With PBE, we obtain for the (11-20) facet of ordered GaP0.8As0.2 in R3m (5.9 Å film) a surface energy γ of 0.74 J/m^2.
With MACE-MPA-0 (machine-learned potential), we obtain for the (100) facet of CoFeB2 in I-4m2 (4.4 Å film) a surface energy γ of 2.78 J/m^2.
Calculations on the (111) surface of NiSi2 in Fm-3m (6.3 Å film) with PET-OMat-S (machine-learned potential) yield a surface energy γ of 1.14 J/m^2.
With PBE+D3(BJ), we obtain for the (010) facet of Al3BP4 in Cm (5.6 Å film) (remark: doubtful: it includes the strain energy of another functional's geometry) a surface energy γ of 1.07 J/m^2.